First-principles data

addition MoOCl4(g) + CH3OH(g) → Mo(CH3O)(OH)Cl4(g) by transition-state theory with Eckart tunneling on CCSD(T)//ωB97X-D3(BJ) (ωB97X-V for some structures) (remark: not checked against measurements; may be far slower at low pressure; its basis overbinds saddles with such heavy atoms, so the barrier is probably too low) -> log10 k_HPL at 100 °C (k in cm³/molecule/s) -28.1, log10 k_HPL at 200 °C (k in cm³/molecule/s) -25.3, log10 k_HPL at 300 °C (k in cm³/molecule/s) -23.4, log10 k_HPL at 400 °C (k in cm³/molecule/s) -22.0
elementary step CHCHC* → CCHC* + H* on O-covered Rh(111) with 7.9 preadsorbed O atoms per nm², A = 1.01 nm² by harmonic transition-state theory on optB88-vdW//rev-vdW-DF2 (remark: the same calculation in rev-vdW-DF2 missed its lab check on clean surfaces' barriers; the layer rearranges into a higher form than its reference, and a lower one may exist; the search may have missed a lower arrangement of the layer) -> log10(kf/s⁻¹) at 200 °C 2.5, log10(kf/s⁻¹) at 300 °C 4.3, log10(kf/s⁻¹) at 400 °C 5.6, log10 of the reverse rate constant in s⁻¹ at 300 °C, per site at unit coverages 10.2